{"formula": "a-InGaZnO (In:Ga:Zn = 2:1:2)", "case": "Zn atom (bonded to 4 O at 1.91 to 2.02 Å), pristine, quenched model 7", "xc": "DFT-r2SCAN", "remark": "such values missed their lab check; a learned potential made the glass", "quadrupole coupling C_Q of ⁶⁷Zn [MHz]": -22.3, "field-gradient asymmetry η": 0.58}
{"formula": "gallium zinc oxide (amorphous, 1 Ga per 5 Zn)", "case": "Zn atom (bonded to 4 O at 1.87 to 2.11 Å), pristine, quenched model 5", "xc": "HSE06 on r²SCAN geometries", "remark": "such values missed their lab check; a learned potential made the glass", "quadrupole coupling C_Q of ⁶⁷Zn [MHz]": 24.9}
{"formula": "indium zinc oxide (amorphous, 1 In per 5 Zn)", "case": "Zn atom (with a share of the trapped electrons; neighbours O at 2.00, 2.04 and 2.09 Å; nearest metal Zn at 2.60 Å; 4.53 Å from the defect) at interstitial H (charge -1; as a hydroxyl; nearest metals Zn at 2.5 Å, Zn at 2.5 Å, Zn at 2.5 Å, Zn at 2.6 Å and Zn at 3.1 Å)", "xc": "HSE06 on r²SCAN geometries", "remark": "such values missed their lab check; a learned potential made the glass; it may ionize in a larger cell; metals trap two of the electrons, and in HSE06 such forms are almost never as stable as charge +1", "quadrupole coupling C_Q of ⁶⁷Zn [MHz]": -12.6, "field-gradient asymmetry η": 0.37}
{"formula": "gallium zinc oxide (amorphous, 1 Ga per 2 Zn)", "case": "Zn atom (bonded to 4 O; 3.76 Å from the defect) at an O vacancy (charge 0; the missing O was bonded to 1 Ga and 3 Zn; nearest metals Zn at 1.4 Å, Ga at 1.7 Å, Zn at 2.5 Å, Zn at 2.7 Å and Zn at 2.8 Å)", "xc": "HSE06 on r²SCAN geometries", "remark": "such values missed their lab check; a learned potential made the glass", "quadrupole coupling C_Q of ⁶⁷Zn [MHz]": 18.2}
{"formula": "gallium zinc oxide (amorphous, 2 Ga per 1 Zn)", "case": "Zn atom (neighbours O at 1.87, 1.92, 1.94 and 2.46 Å; nearest metal Ga at 2.82 Å; 2.81 Å from the defect) at interstitial H (charge +1; as a hydroxyl; nearest metals Ga at 2.3 Å, Ga at 2.5 Å, Ga at 2.5 Å, Ga at 2.7 Å and Zn at 2.8 Å)", "xc": "LAK on r²SCAN geometries", "remark": "such values missed their lab check; a learned potential made the glass; includes a lasting rearrangement of the glass", "quadrupole coupling C_Q of ⁶⁷Zn [MHz]": 43.6, "field-gradient asymmetry η": 0.54}
{"formula": "gallium zinc oxide (amorphous, 1 Ga per 1 Zn)", "case": "Zn atom (bonded to 4 O; 3.63 Å from the defect) at an O vacancy (charge 0; the missing O was bonded to 1 Ga and 3 Zn; nearest metals Zn at 1.6 Å, Ga at 1.6 Å, Zn at 1.8 Å, Ga at 3.0 Å and Zn at 3.0 Å)", "xc": "DFT-r2SCAN", "remark": "such values missed their lab check; a learned potential made the glass", "quadrupole coupling C_Q of ⁶⁷Zn [MHz]": 15.0, "field-gradient asymmetry η": 0.82}
{"formula": "a-InGaZnO (In:Ga:Zn = 2:3:1)", "case": "Zn atom (bonded to 5 O; 3.64 Å from the defect) at an O vacancy (charge 0; the missing O was bonded to 3 In; nearest metals In at 1.8 Å, In at 2.0 Å, In at 2.5 Å, Zn at 3.4 Å and Ga at 3.5 Å)", "xc": "LAK on r²SCAN geometries", "remark": "such values missed their lab check; a learned potential made the glass", "quadrupole coupling C_Q of ⁶⁷Zn [MHz]": 9.2}
{"formula": "amorphous In-Ga-Zn oxide (In:Ga:Zn = 2:1:3)", "case": "Zn atom (bonded to 4 O; 3.90 Å from the defect) at two interstitial H from a split H2 (charge 0; as one H on metal and a hydroxyl; the metals nearest to either H are Zn at 1.7 Å, Zn at 1.8 Å, Zn at 2.2 Å, In at 2.6 Å and In at 2.8 Å)", "xc": "DFT-r2SCAN", "remark": "such values missed their lab check; a learned potential made the glass", "quadrupole coupling C_Q of ⁶⁷Zn [MHz]": 24.2, "field-gradient asymmetry η": 0.67}